Simulation summary

r²SCAN gives Ca2Cu4AlGe3 (space group C222) a unit-cell parameter a of 5.711 angstrom, a length of lattice vector b of 5.714 angstrom and a lattice parameter c of 10.47 angstrom.
optB88-vdW predicts that the (110) face of Ti-Mo-Al compound Ti$_3$Mo$_2$Al (space group P4/mmm) (thickness t = 9.1 Å) has a DOS within ~0.2 eV of E$_F$ of 1.164 states/eV per atom.